Computed values

| Formula | Space group | System | Theory | Remark | Result |
|---|---|---|---|---|---|
| monoclinic hafnia | - | H at an interstitial site adjacent to a C-on-O substitution, charge 0, spin 1/2, on the O site with 3 Hf at a mean 2.08 Å, about C1 symmetry, nucleus: O with 3 Hf at 2.05 to 2.13 Å, 2.86 Å from the atom with the most spin | r2SCAN on HSE06 geometries | this charge is never the stable one | ¹⁷O quadrupolar coupling constant CQ -0.64 MHz; net spin within the atom's Voronoi cell 0.036 electrons |
| titanium aluminide | P4/mmm, tetragonal | migration of the S interstitial, least favorable direction for diffusion, contained in the (001) plane | PBEsol + harmonic transition-state theory on rescaled r2SCAN geometries and vibrations | not checked against measurements; run without spin, though r2SCAN would give the crystal moments; most of the impurity would be trapped at vacancies, so a measured diffusivity would be lower | log10 of the diffusion coefficient in m²/s at 100 °C -31.9; log10 of the diffusion coefficient in m²/s at 400 °C -20.2; log10 of the diffusion coefficient in m²/s at 800 °C -14.8; activation energy for diffusion from the Arrhenius slope at 400 °C 1.95 eV; log10 of the diffusion pre-exponential factor D0 (m²/s) at 400 °C -5.6 |
| θ-aluminum oxide | - | H at an interstitial site adjacent to a Si-on-Al substitution, minimum-energy configuration at every charge state | DFT-r2SCAN | the pair may not be bound; not checked against measurements | (0/+2) level relative to the valence band maximum 2.72 eV; pressure coefficient of ε(+2/0) − EV 0 meV/GPa; pressure coefficient of EC − ε(+2/0) 45 meV/GPa |
| Bi on O's site in free-standing monolayer BiOCl | - | - | DFT-HSE06 | a further charge may be stable | charge state with the lowest formation energy at midgap EF 1 e; largest stable q (signed) 1 e; stable charge state, min. -1 e |
| polar o-HfO2 with 3.12% of the cations replaced by Ti | - | zero external stress, one special quasi-random Hf31TiO64 cell, domain-wall-free switching with interchange of the spacer and polar layers | DFT-r2SCAN | not checked against measurements | ΔEsw (switching barrier) 55.0 meV per formula unit; energy of the switched state relative to the initial state, with the dopant sites unchanged 0.0 meV per formula unit; switched charge density along c divided by two (Ps) 51.8 μC cm⁻² |
| Si-doped tetragonal ZrO2 (P42/nmc) with 6.25% of the cation sites substituted | - | film constrained in plane to the (111) net of the polar phase, biaxially strained by -2%, own lowest-energy orientation, alloy modeled by one Zr30Si2O64 SQS | DFT (LDA) | not checked against measurements | theoretical energy gap (counting any defect levels) 4.05 eV |
| gaseous (CF3)2CHOH⁺ | - | doublet, cation of: hexafluoroisopropanol | ωB97X-D3(BJ) | - | zero-point energy 1.679 eV |
| neutral B atom interacting with a neutral Na atom in vacuum | - | lowest-energy state found, classical scattering from the repulsive branch, as a function of c.m. collision energy | scalar-relativistic ωB97M-V | not checked against measurements | transport cross section at 100 eV 1.43 Å²; transport cross section at 300 eV 0.721 Å²; transport cross section at 1000 eV 0.273 Å²; transport cross section at 3000 eV 0.0877 Å² |
| reaction Al(dmap)Cl2* → Al(dmap)Cl* + Cl* on Al-terminated θ-CuAl2(001) | - | dmap: 1-dimethylamino-2-propoxide | r2SCAN+rVV10//rev-vdW-DF2 | this method puts whole depositions too far uphill | reaction energy relative to isolated adsorbed species, without coadsorbate interactions 0.15 eV |
| reaction H3PO4(g) + e⁻ → PO(OH)2⁻(g) + OH(g) | - | parent molecule: phosphoric acid | CCSD(T)//ωB97X-D3(BJ) | not checked against measurements | reaction threshold energy from thermochemistry at 0 K 2.79 eV |
| amorphous mixed oxide of indium, gallium and zinc in the atomic proportions 1:2:1 | - | O atom (bonded to 1 Ga and 3 Zn; to 1 Ga and 2 Zn without the defect; 2.95 Å from the defect) at interstitial H (charge -1; as H on metal; nearest metals Zn at 1.5 Å, Ga at 2.1 Å, In at 3.3 Å, Zn at 3.4 Å and Ga at 3.5 Å) | HSE06 on r2SCAN geometries | such values missed their lab check; a learned potential made the glass; usually not the lowest form at this charge; includes a lasting rearrangement of the glass | nuclear quadrupole coupling constant C_Q of ¹⁷O 4.30 MHz |
| OH-terminated amorphous SiO2 (4.1 OH nm⁻²) | - | band of the Si-O stretch of OH bonded to Si (mixed with the bend of OH bonded to Si; motion of the slab's own bonds; one mode per cell) at the reacting site after the step O-H* + SiH2I2 → O-SiH2I* + HI, cell area 1.5 nm² | DFT-PBEsol | such values missed their lab check in r2SCAN+rVV10; one small patch, and a learned potential made the glass; the product may have lower forms | vibrational frequency in the harmonic approximation 896 cm-1 |